When ordered W0.5Mo0.5O3 (11-23) [No. 146] is calculated with r2SCAN+U, the surface energy is 0.67 J/m².
We ran r2SCAN meta-GGA on sodium orthostannate (011) [No. 2] and found that its surface energy is 0.52 J/m².
We ran r2SCAN+U on Mg3Ni3MnO8 [No. 166] and found that its bulk modulus is 167 GPa.
We ran r2SCAN meta-GGA on AlSb [P63mc] and found that its electronic permittivity by r2SCAN is 10.13. When AlSb (zincblende, F-43m) is measured, the electronic permittivity is 10.24 (from refractive index).
We ran Boltzmann equation in r2SCAN on NaBa2CaHf3TaO12 [No. 1] (temperature: 300) and found that its mean lattice thermal conductivity in r2SCAN at 300 K is 1.79 W/(m K), its lattice thermal conductivity in its worst direction at 300 K by the Boltzmann equation in r2SCAN is 1.65 W/(m K), its ratio of the best direction's lattice thermal conductivity to the worst's at 300 K by the Boltzmann equation in r2SCAN is 1.15, its mean width of the phonons, as a share of their frequency, in r2SCAN at 300 K is 5.8 % and its share of the lattice thermal conductivity that is tunnelling between modes at 300 K by the Boltzmann equation in r2SCAN is 39.82 %.
When ScW2C3 [No. 187] is calculated with isotropic Eliashberg theory in r2SCAN, the superconducting temperature by isotropic Eliashberg theory in r2SCAN is 8.7 K.
When Li7Nb8O24 [No. 1] is calculated with r2SCAN meta-GGA, the density is 4.59 g/cm³, the energy above competing phases is 41 meV/atom and the cohesive energy is 6.08 eV/atom.
We ran G0W0@HSE06 with spin-orbit coupling on Sc2Te3 [C2/m] (start: HSE06) and found that its margin of the class by G0W0 is 0.84 eV and its inversion energy by G0W0 (negative if inverted) is 0.84 eV.
We ran r2SCAN+U on MgNi3O4 [No. 123] and found that its largest atomic moment is 1.67 μB, its magnetisation is 0.00 T and its lead of parallel spins over the best other order is -103 meV per magnetic atom.
When MnGeO4 [No. 65] (temperature: 300) is calculated with r2SCAN meta-GGA (remark: without scattering by spins), the lattice thermal conductivity in its best direction at 300 K by the Boltzmann equation in r2SCAN is 65.12 W/(m K), the mean lattice thermal conductivity with one isotope of each element at 300 K by the Boltzmann equation in r2SCAN is 47.26 W/(m K), the lattice thermal conductivity along a at 300 K by the Boltzmann equation in r2SCAN is 32.30 W/(m K), the lattice thermal conductivity along b at 300 K by the Boltzmann equation in r2SCAN is 39.73 W/(m K) and the lattice thermal conductivity along c at 300 K by the Boltzmann equation in r2SCAN is 65.12 W/(m K).
We ran r2SCAN meta-GGA on ScSbO4 [No. 18] and found that its bulk modulus is 188 GPa.
When ordered Mg0.5Zn0.5S [No. 122] (temperature: 300) is calculated with HSE06 hybrid DFT, the lattice thermal conductivity along c at 300 K by the Boltzmann equation in HSE06 is 15.62 W/(m K).